Computed values

Within DLPNO-CCSD(T)/CBS//B3LYP-D4 plus ωB97M-V/SMD solvation, the aqueous cleavage of the Si-Si bond of SiH3-SiH3 (a cluster model of silicon) by F⁻ (2 further explicit waters, etchant at 1 mol/L, associative path) (remark: this method missed its lab check; no saddle was found, so a constrained structure stands in for it) is found to have a ΔG‡ for Si-O bond formation via TS3 measured from the separated reactants at 25 °C of 75.7 kJ/mol.
The Si_Ru-H_i pair in Ru (P63/mmc) (96-site cell, d_pair = 2.14 Å, 4 host neighbors in common, CN(H–Ru) = 5) was studied in RPBE on rescaled r2SCAN geometries (remark: not checked against measurements), where its E_bind (> 0 attractive, < 0 repulsive) equals -0.219 eV.
vacancy-compensated Na-doped wurtzite Zn0.67Mg0.33O (Na on 8.33% of cation sites, vacancies on 4.17% of O sites) (zero pressure, one Zn28Mg16Na4O46 SQS, single-domain state) was studied in PBEsol (remark: not checked against measurements), where its piezoelectric coefficient e33 equals 1.42 C m⁻², its piezoelectric coefficient e31 equals -0.44 C m⁻², its piezoelectric coefficient e15 equals -0.47 C m⁻² and its effective piezoelectric stress coefficient e31,f of a clamped film equals -1.22 C m⁻².
Within rev-vdW-DF2, HCOO adsorbed on Mo(110) precovered with 1.8 CH2CHCHCH2 per nm² (1.12 nm² cell) (remark: the layer has a lower arrangement that the search missed) is found to have a nearest surface Mo distance from adsorbate O of 2.17 Å, a nearest surface Mo distance from adsorbate C of 2.22 Å, a max. O-C bond length (adsorbate) of 1.38 Å and an intra-adsorbate C–H bond length of 1.10 Å.
An In atom (bonded to 6 O; 2.58 Å from the defect) at an O vacancy (charge +2; the missing O was bonded to 1 In and 2 Ga; nearest metals Ga at 2.3 Å, Ga at 2.4 Å, In at 2.6 Å, Zn at 2.8 Å and Ga at 3.1 Å) in amorphous In-Ga-Zn-O (In:Ga:Zn = 2:3:1) was studied in HSE06 on r2SCAN geometries (remark: such values missed their lab check, which had only other elements; a learned potential made the glass; includes a lasting rearrangement of the glass), where its ¹¹⁵In NMR quadrupolar coupling parameter C_Q equals -304 MHz.
Within harmonic transition-state theory on rev-vdW-DF2, the reaction NbI5* + H* -> NbI4* + HI* on silicon-terminated NbSi2(10-12) precovered with 9.8 H/nm² (A = 1.53 nm²) (remark: this method missed its lab check on clean surfaces' barriers; the surface itself rearranges; the layer rearranges into a higher form than its reference, and a lower one may exist; the barrier may be too high, as the path starts above the reactants' lowest state; may be too fast, as any rise to the separated fragments isn't counted) is found to have a common logarithm of the rate constant of the forward reaction in s⁻¹ per site, at 200 °C and unit coverages of -5.5, a common logarithm of the rate constant of the forward reaction in s⁻¹ per site, at 300 °C and unit coverages of -2.1 and a common logarithm of the rate constant of the forward reaction in s⁻¹ per site, at 400 °C and unit coverages of 0.2.
A substitutional C impurity at the B site neighboring a substitutional C impurity at the N site (C_B–C_N) in BN (F-43m) (charge +1, spin 1/2, about Cs symmetry, nucleus: N with 1 C at 1.52 Å and 3 B at 1.58 to 1.60 Å, 2.43 Å from the atom with the most spin) was studied in HSE06, where its ¹⁴N isotropic hyperfine coupling constant equals 2.52 MHz, its ¹⁴N dipolar HFCC A_dip (A∥ = A_iso + 2A_dip) equals 1.98 MHz, its ¹⁴N nuclear quadrupole coupling constant equals 2.89 MHz, its asymmetry of the EFG tensor equals 0.02, its net unpaired spin inside the atomic Voronoi polyhedron equals 0.030 electrons and its s-orbital spin population in the atom's PAW sphere equals 0.001 electrons.
amorphous TiB2 with one added Sn atom (optimized from starting points in the largest free-volume pockets, avg. over sites) was studied in RPBE on r2SCAN geometries (remark: the same calculation in r2SCAN missed its lab check; a learned potential made the glass; an estimate, as the glass settled further at some sites; the glass settled further at some sites; single hops understate the barrier to diffusion), where its insertion energy at the transition state of the easiest hop, with respect to bulk Sn equals 4.48 eV.